Simulation summary

| Formula | Symmetry | System | Method | Result |
|---|---|---|---|---|
| orthorhombic ordered Mg0.5Cd0.5Se | Pna21 | temperature: 900, bands: hse06, carriers: electrons, doping: 19 | strained cells' stresses (r²SCAN) | input longitudinal modulus for the AMSET calculation 72 GPa |
| Ni2TiO4 | Cmmm | - | r2SCAN | bulk modulus B0 145 GPa |
| MgCdZn2Se4 | I-42m | - | r2SCAN | net spin moment 0.00 μB/atom |
| tetragonal Ga2 Sn1 Te1 | I-42d | - | HSE06 | HSE06 BTE lattice thermal conductivity κL in the best-conducting direction at 300 K 8.72 W m⁻¹ K⁻¹ |
| ZrMoO5 | C2/c | - | r²SCANh, of the electrons alone, at long wavelengths | optical birefringence 0.184; index of refraction 1.888 |
| trigonal As2 Ca1 Mg2 | P-3m1 | - | r²SCAN+rVV10 | heat of formation -1.14 eV atom⁻¹ |
| tetragonal Ga2 Ge1 N4 Zn1 | I-42m | - | r2SCAN | a-axis lattice thermal conductivity at 300 K (r2SCAN, phonon BTE) 84.69 W m⁻¹ K⁻¹; lattice contribution to the thermal conductivity along b at 300 K (Boltzmann transport, r2SCAN meta-GGA) 84.69 W m⁻¹ K⁻¹; κph ∥ c (300 K, BTE, r2SCAN) 88.60 W m⁻¹ K⁻¹; mean free path above which phonons carry half of the heat at 300 K (Boltzmann transport, r²SCAN) 329.1 nm; κL (avg., isotopically pure, 300 K, r2SCAN-BTE) 95.33 W m⁻¹ K⁻¹; four-phonon scattering fraction for heat-carrying modes at 300 K from the Boltzmann transport equation with r2SCAN 3.3 % |
| Mn3NiP2 | P-62m | - | Meep, on r²SCAN | image contrast of the mask's dense lines 96.6 %; mask-induced best-focus difference between two pitches 5.3 nm |